Computed values

According to DFT (r2SCAN), CaLa2Pt2 in P4/mbm (remark: metallic, and in good metals electrons carry most of the heat) has a B/G ratio of 4.33, a longitudinal sound velocity of 3.20 km/s, a transverse wave speed cT of 1.34 km/s, an average acoustic velocity of 1.52 km/s, a T_Debye of 151 K and a lower limit of lattice thermal conductivity of 0.37 W/m-K. At the DFT (r2SCAN) level, rhombohedral UTh3Ca4N8 in R-3m shows an EFG Vzz (Th) of 36.9 ×10²¹ V/m², an EFG asymmetry (Th) of 0.29, a Th quadrupolar coupling magnitude of 2775 MHz and a max. NQR freq. (Th) of 820 MHz.